First-principles data

r2SCAN+rVV10 run on Cs₆HI₃Cl₂ (C2/m, #12) finished: energy above hull = 53 meV/atom, cohesive energy = 2.84 eV/atom, density = 3.71 g/cm³, formation energy with spin-orbit coupling = -1.672 eV/atom
r2SCAN+U run on TlCrO3 (Pnma) finished: mean electron effective mass = 0.37 electron masses
r2SCAN run on Ir₄SiP (P4/mmm, #123) finished: resistivity times mean free path along worst axis = 6.96 ×10⁻¹⁶ Ω m²
r2SCAN run on cubic BaZrO3 (Pm-3m) finished: r2SCAN gap without the coupling = 3.73 eV [experimental value: band gap = 5.3 eV (cubic perovskite)]
r2SCAN+rVV10 run on Sr₂ErPaBi₄ (P2/m, #10) finished: hole mass (along b) = 0.37 m_e, hole mass (at 5° from [101]) = 0.42 m_e, hole mass (at 3° from [10−1]) = 2.4 m_e
r2SCAN run on HfPtZn₂ (Cmcm, #63) finished: mean Bader basin volume (Hf) = 13.5 Å³, mean Bader basin volume (Pt) = 23.3 Å³, mean Bader basin volume (Zn) = 14.0 Å³
r2SCAN run on TiNbPd2 (P4/mmm) finished: unscreened plasma energy of free electrons = 5.32 eV, least unscreened plasma energy over polarisations = 4.51 eV, lowest plasmon = 11.53 eV, plasmonic quality −ε1/ε2 at 633 nm = 0.64, sunlight absorbed by an opaque piece = 34 %, daylight through a 10 nm film = 29 %
r2SCAN run on Y3Pt2Ge4 (C2/m) finished: mean interband ε2 from 800 to 2500 nm = 32
r2SCAN+rVV10 run on K₃Ac₂NpS₆ (C2/m, #12) finished: hole mass (at 3° from a) = 18 m_e, hole mass (along b) = 31 m_e
r2SCAN+rVV10 run on CrC3N3H6S6 (R-3) finished: Curie temperature = 1.0 K, mean field temperature = 1.5 K, Curie Weiss temperature = 1.5 K, magnon bandwidth = 0.59 meV
r2SCAN run on AgIn (C2/m, #12) finished: calculated band gap = 0.00 eV
r2SCAN+rVV10 shifted to the HSE06 gap run on RbSrBiCl6 (P-31c) finished: refractive index at 589 nm (across c) = 1.80, refractive index at 589 nm (along c) = 1.78
r2SCAN run on Mo₃Ir (Pm-3n, #223) finished: unscreened plasma energy of free electrons = 4.51 eV, lowest plasmon = 10.84 eV, plasmonic quality −ε1/ε2 at 633 nm = 0.35, sunlight absorbed by an opaque piece = 28 %, daylight through a 10 nm film = 11 %, mean interband ε2 from 800 to 2500 nm = 90
r2SCAN run on Ba₂MgIr₂Ga (Ibam, #72) finished: bulk modulus = 37 GPa
r2SCAN+rVV10 run on Rb₂PaAt₆ (Fm-3m, #225) finished: electron density of states mass = 8.3 m_e, effective density of conduction states at 300 K = 6e+20 per cm³, distance to the next conduction band of its spin = 0.00 eV, hole density of states mass = 19 m_e, effective density of valence states at 300 K = 2.1e+21 per cm³, distance to the next valence band of its spin = 1.01 eV
r2SCAN run on Nb12VSn3 (Pmmm) finished: site moments (V) = 0.86 μB
r2SCAN run on Sr₂ZrPd₃As₄ (P-4m2, #115) finished: electrons per atom (filled shells, As 4p) = 3.9, band centre from the Fermi level (filled shells, As 4p) = -3.69 eV
r2SCAN+rVV10 run on CaSc₄Te₆ (Cmcm, #63) finished: volume = 27.8 Å³ per atom
r2SCAN run on Na2BePH (P21/m) finished: mean Bader charge (Na) = 0.83 e, mean Bader charge (Be) = 1.58 e, mean Bader charge (P) = -2.35 e, mean Bader charge (H) = -0.89 e
r2SCAN+rVV10 run on La2MgSb4 (P-4m2) finished: mean interband ε2 from 800 to 2500 nm = 10
r2SCAN run on HoZn₅ (P6₃/mmc, #194) finished: mean Bader basin volume (Ho) = 17.2 Å³, mean Bader basin volume (Zn) = 16.3 Å³
r2SCAN run on MnIr₃ (I4/mmm, #139) finished: formation energy = -0.24 eV per atom
r2SCAN run on Mg₃CrHf₂N₆ (C2/m, #12) finished: states at Fermi level with spin-orbit coupling = 0.27 per eV per atom, cohesive energy with spin-orbit coupling = 5.46 eV/atom
r2SCAN run on ScCu₂Zn₂ (I4/mmm, #139) finished: formation energy = -0.19 eV per atom